First-principles data

amorphous Cu$_{80}$N$_{20}$ (a-Cu$_{80}$N$_{20}$), quenched from the melt
functional: PBEsol
remark: some light atoms bonded to each other; partly a metal with trapped N2 molecules; its elements have begun to separate, so it may depend on the cell's size; not fully relaxed; a learned potential made the glass
typical d$_{NN}$(N–N): 2.03 Å
characteristic distance from N to its nearest Cu neighbour: 1.89 Å
typical d$_{NN}$(Cu–Cu): 2.41 Å

ditantalum nitride (Ta$_2$N) (space group P-3m1, #164), randomly distributed N vacancies, 6.1 defects per 100 lattice sites, i.e. 18% of the N sublattice
functional: PBEsol
remark: a cell changed shape, which a film might not allow
typical nearest-neighbor distance d(N–N): 3.01 Å
typical distance d(N–Ta) to the closest Ta atom: 2.13 Å
typical nearest-neighbor distance d(Ta–Ta): 2.88 Å

W2N (space group I41/amd), randomly placed N vacancies, 12.0 per 100 lattice sites, or 36% of the N sites
functional: PBEsol
typical nearest-neighbor distance d(N–N): 2.79 Å
typical distance d(N–W) to the closest W atom: 2.09 Å
typical nearest-neighbor distance d(W–W): 2.71 Å

rhodium aluminide (RhAl) (space group Pm-3m, #221), N atoms randomly occupying interstitial sites, 2.8 defects per 100 lattice sites
functional: PBEsol
typical nearest-neighbor distance d(N–N): 4.43 Å
typical distance d(N–Al) to the closest Al atom: 1.80 Å
typical distance d(N–Rh) to the closest Rh atom: 2.10 Å
typical nearest-neighbor distance d(Al–Al): 2.95 Å
typical distance d(Al–Rh) to the closest Rh atom: 2.54 Å
typical nearest-neighbor distance d(Rh–Rh): 2.95 Å

iridium (Ir) (space group Fm-3m, #225), N atoms randomly occupying interstitial sites, 12.0 defects per 100 lattice sites
functional: PBEsol
typical nearest-neighbor distance d(N–N): 3.06 Å
typical distance d(N–Ir) to the closest Ir atom: 1.93 Å
typical nearest-neighbor distance d(Ir–Ir): 2.61 Å

cobalt (Co) (space group P6$_3$/mmc, #194), N atoms randomly occupying interstitial sites, 6.2 for every 100 sites of the host lattice, starting from ferromagnetic order
functional: PBEsol
typical nearest-neighbor distance d(N–N): 3.35 Å
typical distance d(N–Co) to the closest Co atom: 1.81 Å
typical nearest-neighbor distance d(Co–Co): 2.40 Å

copper (Cu) (space group Fm-3m, #225), N atoms randomly occupying interstitial sites, 5.8 defects per 100 lattice sites
functional: PBEsol
typical nearest-neighbor distance d(N–N): 3.33 Å
typical distance d(N–Cu) to the closest Cu atom: 1.90 Å
typical nearest-neighbor distance d(Cu–Cu): 2.48 Å

RuAl (space group Pm-3m), randomly placed interstitial N atoms, 11.8 per 100 lattice sites
functional: PBEsol
typical nearest-neighbor distance d(N–N): 3.47 Å
typical distance d(N–Al) to the closest Al atom: 1.84 Å
typical distance d(N–Ru) to the closest Ru atom: 2.08 Å
typical nearest-neighbor distance d(Al–Al): 2.80 Å
typical distance d(Al–Ru) to the closest Ru atom: 2.54 Å
typical nearest-neighbor distance d(Ru–Ru): 2.96 Å

nickel monoaluminide (NiAl) (space group Pm-3m, #221), N atoms randomly occupying interstitial sites, 2.8 defects per 100 lattice sites
functional: PBEsol
typical nearest-neighbor distance d(N–N): 4.70 Å
typical distance d(N–Al) to the closest Al atom: 1.95 Å
typical distance d(N–Ni) to the closest Ni atom: 1.85 Å
typical nearest-neighbor distance d(Al–Al): 2.81 Å
typical distance d(Al–Ni) to the closest Ni atom: 2.45 Å
typical nearest-neighbor distance d(Ni–Ni): 2.81 Å

nickel disilicide (NiSi$_2$) (space group Fm-3m, #225), N atoms randomly occupying interstitial sites, 12.1 defects per 100 lattice sites
functional: PBEsol
remark: not fully relaxed
typical nearest-neighbor distance d(N–N): 2.91 Å
typical distance d(N–Ni) to the closest Ni atom: 1.91 Å
typical distance d(N–Si) to the closest Si atom: 1.71 Å
typical nearest-neighbor distance d(Ni–Ni): 3.61 Å
typical distance d(Ni–Si) to the closest Si atom: 2.27 Å
typical nearest-neighbor distance d(Si–Si): 2.53 Å

hafnium mononitride (HfN) (space group Fm-3m, #225), randomly distributed N vacancies, 5.8 defects per 100 lattice sites, i.e. 12% of the N sublattice
functional: PBEsol
typical nearest-neighbor distance d(N–N): 3.15 Å
typical distance d(N–Hf) to the closest Hf atom: 2.22 Å
typical nearest-neighbor distance d(Hf–Hf): 3.13 Å

scandium trialuminide (Al$_3$Sc) (space group Pm-3m, #221), N atoms randomly occupying interstitial sites, 5.8 defects per 100 lattice sites
functional: PBEsol
typical nearest-neighbor distance d(N–N): 3.59 Å
typical distance d(N–Sc) to the closest Sc atom: 2.16 Å
typical distance d(N–Al) to the closest Al atom: 2.01 Å
typical nearest-neighbor distance d(Sc–Sc): 4.00 Å
typical distance d(Sc–Al) to the closest Al atom: 2.85 Å
typical nearest-neighbor distance d(Al–Al): 2.86 Å